Calculated properties

We ran DFT (r2SCAN) on Li2TlSb (space group Fm-3m) and found that its electronic dielectric constant is 41.54, its wavenumber of the lowest optical phonon at the Γ point is 48 cm⁻¹, its maximum zone-center phonon frequency with LO-TO splitting is 233 cm⁻¹ and its average frequency of the IR-active modes is 50 cm⁻¹.
When AuSiP (space group P6₃mc, No. 186) is calculated with r2SCAN with spin-orbit coupling, the r²SCAN spin-splitting energy ΔE at the CBM is 92 meV, the r2SCAN spin splitting at the valence band maximum is 0.000 meV, the Rashba parameter at the VBM (r2SCAN) is 0.00 eV Å and the valley splitting Δ_v of the valence band edge at the r²SCAN level is 0.000 meV.
We ran DD-r2SCANH with spin-orbit coupling on LiCs₂PS₄ (space group Imm2, No. 44) and found that its calculated band gap is 5.18 eV.
When AgCuSe2 (space group P-4m2) is calculated with DFT (r2SCAN), the average volume per atom is 22.8 Å³/atom.
We ran Slack's formula on r2SCAN+rVV10's elastic constants on AgNaO₂ (space group Pnma, No. 62) and found that its lattice thermal conductivity estimated with the Slack equation at room temperature is 2.1 W/(m·K).
When BaGe2As2 (space group P42mc) is calculated with DFT (r2SCAN) (remark: without LO-TO splitting), the highest phonon wavenumber at q = 0 (without LO–TO splitting) is 272 cm⁻¹.
We ran DFT (r2SCAN) on IrZr₂N₂ (space group I4/mmm, No. 139) and found that its formation energy from the elements is -1.58 eV per atom.
When CuZn4PS3 (space group P3m1) is calculated with hybrid DFT (HSE06), the average volume per atom is 19.0 Å³/atom.